First-principles data

Within isotropic Eliashberg theory in r²SCAN, Zr3Co3Ga [Cmcm, No. 63] is found to have a superconducting Tc within the isotropic approximation to Eliashberg theory of 1.0 K.
Within r2SCAN, Ag2CdSiS4 [I-4] is found to have a formation energy from the elements of -0.6 eV per atom.
Y4GaS3 [I4/mmm, No. 139] was studied in r2SCAN, where its compression modulus equals 84 GPa.
La5SbTe4 [I4/m] was studied in r²SCAN+rVV10, where its volume per atom equals 34 Å^3/atom.
Within r2SCAN, CrB-type vanadium monoboride [Cmcm, No. 63] is found to have a λ × mean-squared phonon energy from r2SCAN (SOC correction included, if any) of 497 meV² and a logarithmic moment ω_log of the Eliashberg spectral function at the r2SCAN level, after any spin-orbit correction of 42.7 meV.
SrRh2O4 [Pnma, No. 62] was studied in r2SCAN, where its G-modulus equals 87 GPa and its Young's modulus (Y) equals 227 GPa.
Within r2SCAN, PuNbO4 [C2/c] is found to have a compression modulus of 132 GPa.
Within r2SCAN, K2SiAs2 [Ibam, No. 72] (temperature: 100) is found to have a lattice contribution to the thermal conductivity at 100 K, maximized over direction (Boltzmann equation, r2SCAN functional) of 8.10 W/m·K, an isotopically pure average lattice thermal conductivity at 100 K (r2SCAN, BTE) of 4.87 W/m·K, a relative weight of four-phonon processes in the scattering of heat-conducting phonons at 100 K (r2SCAN Boltzmann transport) of 4.1 %, a κ-weighted median phonon MFP (r2SCAN, BTE, 100 K) of 75.2 nm, a r2SCAN phonon thermal conductivity in the a direction at 100 K from Boltzmann transport theory of 3.69 W/m·K and a lattice contribution to the thermal conductivity along b at 100 K (Boltzmann transport, r2SCAN meta-GGA) of 2.67 W/m·K.
Within HSE06, KCdScTe3 [Cmcm] is found to have a highest Γ-point phonon frequency without LO–TO splitting (HSE06) of 228 cm-1, a Raman scattering efficiency of the strongest peak above 50 cm⁻¹ (HSE06) of 1202.3 10⁻⁹ per cm and steradian, a total Raman scattering efficiency above 50 cm⁻¹ (HSE06, LO modes excluded) of 3020.7 10⁻⁹ per cm and steradian and a strongest-peak-to-total Raman area ratio A_peak/A_total (HSE06) of 40 %.
BaCu2O3 [Cmmm, No. 65] was studied in HSE06 (remark: with a line 92% as strong at 535 cm⁻¹), where its strongest IR peak position in HSE06 equals 441 cm-1.
Within r²SCAN+rVV10, PrSbTe [P4/nmm] (remark: 4f moments left out) is found to have a magnetic moment of 0.0 Bohr magnetons per atom.
The (101) surface of HgAl2Te4 [I-4] was studied in r²SCAN+rVV10, where its surface energy per unit area equals 0.5 J m-2.